Computed values

r²SCAN predicts that monoclinic K<sub>3</sub>Cr<sub>11</sub>S<sub>18</sub> (space group C2/m) (T = 600 K) has a third- to second-order force ratio F<sub>3</sub>/F<sub>2</sub> in percent at classical thermal displacements of 23, a percentage contribution of four-phonon processes to the scattering of heat-carrying phonons of 22 and a 100 × κ<sub>C</sub>/(κ<sub>P</sub> + κ<sub>C</sub>) of 17.